Calculated properties

- In2MgN4Si in I-42m, +1.6% biaxial strain in the (001) plane: DFT-HSE06 effective mass of electrons 0.22 m0
- BiEu2Sb2 in Immm, at 1 GPa: MACE-MPA-0 (machine-learned potential) average volume per atom 31.3 Å3/atom
- Cd4HfIr5 in P4/mmm: PET-OMat-S (machine-learned potential) ΔEf -0.01 eV atom⁻¹
- InGaB2As4 in P1: MACE-MPA-0 (machine-learned potential) ΔEf 0.08 eV atom⁻¹
- NaSc2BiO6 in R3: DFT-PBEsol ΔEf -2.40 eV atom⁻¹
- AlIrMgRh in F-43m: optB88-vdW average volume per atom 14.3 Å3/atom
- AlCl6Fr2K in Fm-3m: DFT-PBEsol wavenumber of the lowest-lying optical phonon at the Brillouin zone centre (negative if imaginary) 34.43 cm-1, average electronic part of the relative permittivity 2.882, strong optical absorption onset E_onset at 10 μm⁻¹ 5.948 eV, reflectance at 589 nm 8.557 %, index of refraction at 589 nm 1.827, k at 589 nm 0.000
- Co6NiPd in Pmm2: PET-OMat-S (machine-learned potential) average volume per atom 11.5 Å3/atom
- OsS2Br12 in C2/m: DFT-r2SCAN magnetization M 0.13 μB/atom
- SSn in P6_3mc, at 1.5 GPa: DFT-PBEsol enthalpy difference with respect to the B1 phase 207.8 meV per atom
- Co8Ta in I4/mmm, spins ferromagnetic: DFT-PBEsol ΔEf -0.04 eV atom⁻¹
- SrYKSe3 in Cmcm, on the lattice of SrYAgSe3: DFT-HSE06 calculated minimum direct energy gap 2.246 eV
- Co5Fe2Ni3 in P3m1: BEEF-vdW calculated E_gap 0.00 eV
- Bi2Ge2S5, nanosheet: HSE12s ionization energy 6.20 eV
- AgAl2Cu2Ni3 in R3m: DFT-HSE06 DOS near EF (about ±0.2 eV) 0.372 states/eV per atom
- CdTiTeO6 in P-31m: DFT-HSE06 calculated E_gap 0.00 eV
- CrCuP2Se6 in C2: DFT (LDA) maximum spin magnetic moment on a single atom 2.698 Bohr magnetons
- AuBiTe in C2/c: r²SCAN+SOC (remark: doubtful: it includes the strain energy of another functional's geometry) ΔEf -0.10 eV atom⁻¹
- Na2NbO4Tl in I-42m, +2% biaxial strain in the (110) plane: optB86b-vdW effective mass of electrons 0.68 m0
- ordered OsAl1.5Ga0.5 in C2: WC average volume per atom 14.0 Å3/atom
- Ag2BeSSiTe3 in P1: DFT-PBEsol strong optical absorption onset E_onset at 10 μm⁻¹ 1.855 eV, reflectance at 589 nm 38.02 %, index of refraction at 589 nm 3.836, k at 589 nm 1.170, index of refraction at 193 nm 1.616, k at 193 nm 2.005
- CuPtOCl2 in C2/c, on the lattice of PdPtOCl2: DFT-HSE06 (remark: doubtful: a missing or small moment may come from starting with too little spin, or none) calculated E_gap 0.00 eV
- O3Pu2 in P-3m1, +2.4% uniaxial strain along [11-20]: DFT-r2SCAN (remark: doubtful) DOS near EF (about ±0.2 eV) 0.825 states/eV per atom, spin polarization P close to the Fermi level 100 %
- V3AlN2 in P63/mmc: DFT-r2SCAN ρ 5.414 g/cm3, mean nearest-neighbour (NN) spacing 2.119 Å, a 2.865 Å, lattice constant c 17.94 Å, avg. 1NN shell distance (V site) 2.017 Å